First-principles data

r2SCAN ΔSCF on r2SCAN+rVV10 geometries run on clean β-Si3N4(0001) slab, surface N atom (bonded to 2 Si, and to C of the adsorbate; 0.3 Å below the adsorbate-free surface's top heavy atom; one of 2 alike) beside intact adsorbed Mo(CO)6, areal coverage of 0.67 per square nanometer (remark: its lab check passed, but had no case like this; the surface is metastable, as it has a lower form; at best metastable, as a reacted form is lower) finished: core-level N 1s binding energy (from the vacuum level of the adsorbate-free surface, calibrated to one measured line) = 403.94 eV, core-level N 1s binding-energy shift (relative to the substrate's own line) = 1.30 eV, initial-state part of the N 1s shift (relative to the substrate's own line) = 1.29 eV, final-state (screening) part of the N 1s shift (relative to the substrate's own line) = 0.01 eV